DFT results

The (110) surface of La2AuP2O (space group C2/m) (4.0 Å film) was studied in vdW-DF-C09, where its E_vac − E_CBM equals 2.74 eV.
Within r²SCAN+rVV10, a (010)-oriented surface of CoPS (cobalt phosphosulfide) (space group #14) (13.4 Å thick film) is found to have an E_vac − E_CBM of 4.91 eV.
Within r2SCAN, the Hg2ZnSTe2(100) surface (space group #119) (6.5 Å thick film) is found to have an E_vac − E_CBM of 4.23 eV.
The (010) surface of Na4GaI5 (space group C2/m) (9.1 Å film) was studied in HISS, where its E_vac − E_CBM equals 1.93 eV.
Within r2SCAN, the (001) surface of NaAsS2 (space group C2/c) (13.7 Å film) is found to have an E_vac − E_CBM of 3.89 eV.
Within r²SCAN+D3(BJ), the K3Cl2I(11-20) surface (space group #164) (11.4 Å thick film) is found to have an E_vac − E_CBM of 1.14 eV.
The (11-20) surface of La2PAs (space group R-3m) (4.3 Å film) was studied in HSE06 (remark: doubtful: this k-mesh is coarse for a metal), where its E_vac − E_CBM equals 2.32 eV.
Within HSE06, a (010)-oriented surface of MnGa2O4 (manganese gallate) (space group #12) (4.5 Å thick film) (remark: not the ground state) is found to have an E_vac − E_CBM of 3.26 eV.
the KNaCdSnS4(100) surface (space group #82) (7.0 Å thick film) was studied in HSE06, where its E_vac − E_CBM equals 3.50 eV.
the HgSbAs(11-20) surface (space group #156) (4.0 Å thick film) was studied in PBEsol, where its E_vac − E_CBM equals 4.06 eV.
The (11-20) surface of CaAl2Si2-type BaMg2As2 (space group P-3m1) (8.9 Å film) was studied in r2SCAN, where its E_vac − E_CBM equals 2.47 eV.
the ordered Mg0.2Cd0.4Zn0.4S(010) surface (space group #8) (7.9 Å thick film) was studied in HISS+SOC, where its E_vac − E_CBM equals 3.40 eV.